First-principles data

According to r²SCAN on r²SCAN+rVV10 geometries, intact adsorbed imidazole on a-SiO$_{2}$ functionalized with OH at 4.1 groups/nm² (surface concentration Γ = 0.69 nm⁻²) (remark: one small patch, and a learned potential made the glass; the surface is metastable, as it has a lower form) has an adsorbate-induced vacuum level shift relative to the adsorbate-free surface of 0.11 eV.